With r2SCAN+rVV10, we obtain for C₂₀H₁₆Br₂CuN₈S₂ in P1̄ a mean electron effective mass of 9.50 electron masses.

With r2SCAN, we obtain for Hf₃S₄ in Cmmm a resistivity times mean free path along worst axis of 15.7 ×10⁻¹⁶ Ω m².